Calculated properties

We ran r2SCAN on the (100) face of monoclinic Ni₇In₃ (space group No. 12) (13.0 Å thin film) and found that its mean nearest-neighbour distance is 2.546 angstrom, its vertical distance between the film's topmost and bottommost nuclei is 11.86 angstrom and its minimum distance between any two atoms is 2.468 angstrom.
We ran r2SCAN on the (101̄0) face of hexagonal Ta₂PtAl₃ (space group No. 194) (8.9 Å thin film) and found that its mean nearest-neighbour distance is 2.598 angstrom, its vertical distance between the film's topmost and bottommost nuclei is 7.768 angstrom and its minimum distance between any two atoms is 2.396 angstrom.
When the (110) surface of TaAu4 (space group I4/mmm) (4.1 Å film) is calculated with r2SCAN, the mean nearest-neighbour distance is 2.816 angstrom, the vertical distance between the film's topmost and bottommost nuclei is 2.200 angstrom and the minimum distance between any two atoms is 2.739 angstrom.
When the (110) face of tetragonal Sc₃HfCu₂ (space group No. 99) (4.5 Å thin film) is calculated with PBEsol, the mean nearest-neighbour distance is 2.555 angstrom, the vertical distance between the film's topmost and bottommost nuclei is 2.158 angstrom and the minimum distance between any two atoms is 2.541 angstrom.
We ran r2SCAN on the (100) face of orthorhombic Fe₂Co₅Si (space group No. 55) (7.2 Å thin film) and found that its mean nearest-neighbour distance is 2.349 angstrom, its vertical distance between the film's topmost and bottommost nuclei is 6.572 angstrom and its minimum distance between any two atoms is 2.319 angstrom.
We ran r2SCAN on the (101̄0) face of rhombohedral MgTiN₂ (space group No. 166) (6.1 Å thin film) and found that its mean nearest-neighbour distance is 1.945 angstrom, its vertical distance between the film's topmost and bottommost nuclei is 5.147 angstrom and its minimum distance between any two atoms is 1.777 angstrom.
We ran PBEsol on a (001) film of TiPd₂ (~9 Å thick, outermost Pd replaced by Pt) and found that its mean nearest-neighbour distance is 2.648 angstrom, its thickness excluding van der Waals radii is 6.921 angstrom and its nearest-neighbour distance from a substitution site to the rest of the slab is 2.634 angstrom.
We ran PBEsol on the (100) face of tetragonal NiSn₄ (space group No. 125) (9.4 Å thin film) and found that its mean nearest-neighbour distance is 2.565 angstrom, its vertical distance between the film's topmost and bottommost nuclei is 8.598 angstrom and its minimum distance between any two atoms is 2.527 angstrom.
When the (110) face of monoclinic InTaO₃ (space group No. 12) (12.5 Å thin film) is calculated with PBEsol, the mean nearest-neighbour distance is 1.984 angstrom, the vertical distance between the film's topmost and bottommost nuclei is 11.54 angstrom and the minimum distance between any two atoms is 1.792 angstrom.
We ran r2SCAN on the (100) face of monoclinic AgCu₉ (space group No. 12) (12.1 Å thin film) and found that its mean nearest-neighbour distance is 2.478 angstrom, its vertical distance between the film's topmost and bottommost nuclei is 11.22 angstrom and its minimum distance between any two atoms is 2.411 angstrom.
We ran r2SCAN on the (100) face of orthorhombic NbCoAl (space group No. 62) (6.0 Å thin film) and found that its mean nearest-neighbour distance is 2.412 angstrom, its vertical distance between the film's topmost and bottommost nuclei is 5.569 angstrom and its minimum distance between any two atoms is 2.393 angstrom.
We ran r2SCAN on the (001) face of orthorhombic SrMg₆La₅ (space group No. 71) (8.4 Å thin film) and found that its mean nearest-neighbour distance is 3.404 angstrom, its vertical distance between the film's topmost and bottommost nuclei is 5.621 angstrom and its minimum distance between any two atoms is 3.373 angstrom.